Calculated properties

Task: estimate the PBE result for Sb3 Ti13 (Fm-3, cubic).
Answer: crystal density 5.74 g/cm^3, signed distance to the hull of all other phases (positive above) -15 meV/atom, atomisation energy per atom 5.10 eV atom⁻¹ and density of states at the Fermi energy 1.26 per eV per atom

Task: estimate the r2SCAN+rVV10 result for Cl1 F1 O2 (P-1, triclinic).
Answer: crystal density 2.41 g/cm^3 and atomisation energy per atom 2.29 eV atom⁻¹